[ωB97X-D3(BJ)] gaseous Co(acac)(C2H4)⁻, doublet, anion of: (acetylacetonato)(ethylene)cobalt: center-to-ligand d_min(Co–O) = 2.031 Å, longest Co(center)–O(ligand) distance = 2.037 Å, center-to-ligand d_min(Co–C) = 1.924 Å, longest Co(center)–C(ligand) distance = 1.941 Å, smallest C2H4-Co-O angle = 133 degrees, largest C2H4-Co-O angle = 138 degrees